First-principles data

Crystal; Symmetry; Case; Theory; Remark; Result
Ti2Si3C5; P3m1; -; MACE-MPA-0 (machine-learned potential); without LO-TO splitting; top zone-centre optical mode 719 cm-1
CsTaO3; Cmmm; -; DFT (PBEsol); -; theoretical VBM–CBM gap 2.00 eV
NaLiBe2Sb2; P-3m1; -; DFT (PBEsol); without LO-TO splitting; top zone-centre optical mode 482 cm-1
Li6PO5I; F-43m; -; r2SCAN meta-GGA; -; average electron effective mass 0.52 m_0
TiCo3Ga4; P4/mmm; lattice parameters set to MnCo3Ga4 values; HISS; -; density of electronic states g(E) within roughly 0.2 eV on either side of the Fermi level 0.299 states/eV per atom
LaAu2GeSi; I4mm; -; SevenNet-l3i5 (machine-learned potential); -; lowest optical phonon frequency at Γ (imaginary shown as negative) 28.35 cm-1
Sc3Ga2Al2N7; R-3m; -; HSE06 hybrid DFT; -; theoretical VBM–CBM gap 1.50 eV
ZnGa2Te2Se2; C2; -; r2SCAN meta-GGA; -; "directionally averaged hole effective mass (harmonic mean) 0.270 m_0; highest zone-center phonon frequency of the computed cell 235.0 cm-1"